According to PET-OMat-S (machine-learned potential), the (10-11) surface of IrRhPd [P-3m1, #164] (t_film = 9.2 Å) has a surface energy of 1.9 J/m2.
At the DFT (r2SCAN) level, the (100) surface of Rh3CuGa4 [I4/mmm] (8.0 Å film) shows a surface energy of 1.3 J/m2.
According to WC, the (11-20) surface of Mg2Cd3S3Te2 [R3m, #160] (t_film = 6.4 Å) (remark: doubtful: it includes the strain energy of another functional's geometry) has a surface energy of 0.4 J/m2.
At the DFT (r2SCAN) level, the (0001) surface of MgGa2 [P6_3/mmc, #194] (t_film = 3.4 Å) shows a surface energy of 1.5 J/m2.